DFT results

SrZrTaIr2 (I-4m2) by r²SCAN → resistivity–mean free path product along the worst axis 22.9 ×10⁻¹⁶ Ω m²